First-principles data

## AgGaGeSe4 in I-4
r2SCAN+D3(BJ)-ATM results
remark: doubtful
reciprocal of the direction-averaged inverse hole effective mass: 1.247 m_0

## Cu2SbPS8 in C2, No. 5
r2SCAN+D3(BJ) results
reciprocal of the direction-averaged inverse hole effective mass: 1.662 m_0
max. Γ phonon freq. (computed cell): 607.9 cm^-1
formation energy referenced to the P-1 phases of CuPS4 and CuSbS4: -1.975 meV per atom

## magnesium mercury telluride MgHg2Te3 in Cmc21, No. 36
DFT (r2SCAN) results
reciprocal of the direction-averaged inverse hole effective mass: 0.195 m_0

## Cs2CdCl3I in I4mm, No. 107
DFT (LDA) results
remark: doubtful
reciprocal of the direction-averaged inverse hole effective mass: 1.542 m_0

## Mg2Zn4SeS4Te in P3
DFT (r2SCAN) results
reciprocal of the direction-averaged inverse hole effective mass: 0.433 m_0
max. Γ phonon freq. (computed cell): 344.2 cm^-1
formation energy referenced to the P3 phases of Mg2Zn4S5Te and Mg2Zn4Se5Te: -0.170 meV per atom

## strontium zinc tungsten oxide SrZnWO5 in C2/c, No. 15
EV93 results
remark: doubtful
reciprocal of the direction-averaged inverse hole effective mass: 3.181 m_0

## TiSi3C4 in P3m1, No. 156
DFT (PBEsol) results
reciprocal of the direction-averaged inverse hole effective mass: 0.724 m_0
GH: 91.04 GPa
polycrystalline Young's modulus (Hill): 237.8 GPa
C11: 414.4 GPa
C12: 111.6 GPa

## Fr2AgBiBr5Cl in I4mm, No. 107
r2SCAN+D3(BJ)-ATM results
remark: doubtful
reciprocal of the direction-averaged inverse hole effective mass: 0.391 m_0

## yttrium copper sulfide YCuS2 in P-421m, No. 113
r2SCAN+D3(BJ) results
remark: doubtful
reciprocal of the direction-averaged inverse hole effective mass: 1.025 m_0

## YScGaN3 in P3m1
DFT (r2SCAN) results
reciprocal of the direction-averaged inverse hole effective mass: 0.681 m_0

## Pt4Sn3SiS4 in P1, No. 1
DFT (PBEsol) results
reciprocal of the direction-averaged inverse hole effective mass: 0.387 m_0
GH: 67.98 GPa
polycrystalline Young's modulus (Hill): 175.1 GPa
max. Γ phonon freq. (computed cell): 354.0 cm^-1
formation energy referenced to the Pca21 phases of PtSiS and PtSnS: 31.76 meV per atom
Poisson's ratio νH in the Hill approximation: 0.288

## Sb3AsN4O4 in P1, No. 1
DFT (PBEsol) results
reciprocal of the direction-averaged inverse hole effective mass: 2.356 m_0
GH: 12.34 GPa
polycrystalline Young's modulus (Hill): 31.62 GPa
max. Γ phonon freq. (computed cell): 887.6 cm^-1
formation energy referenced to the Cc phases of SbNO and AsNO: -0.955 meV per atom
Poisson's ratio νH in the Hill approximation: 0.281